Q: What does PBEsol+DMFT give for a Co8Pt3(1 0 0) slab in C2/m (3.9 Å thick)?
A: The largest paramagnetic-state d-shell local moment at long times is 1.815 Bohr magnetons and the maximum short-time (τ = 0) d-shell moment is 1.975 Bohr magnetons.

Q: What does PBEsol+DMFT give for the (10-10) surface of RuCoNi2 in R-3m (4.4 Å film)?
A: The largest paramagnetic-state d-shell local moment at long times is 1.498 Bohr magnetons, the maximum short-time (τ = 0) d-shell moment is 1.831 Bohr magnetons and the QP mass enhancement is 2.813.

Q: What does PBEsol+DMFT give for PtPdS4 in P2_1/c?
A: The largest paramagnetic-state d-shell local moment at long times is 0.000 Bohr magnetons and the maximum short-time (τ = 0) d-shell moment is 0.825 Bohr magnetons.

Q: What does PBEsol+DMFT give for Co7Ga in Fm-3m?
A: The largest paramagnetic-state d-shell local moment at long times is 0.799 Bohr magnetons and the maximum short-time (τ = 0) d-shell moment is 1.663 Bohr magnetons.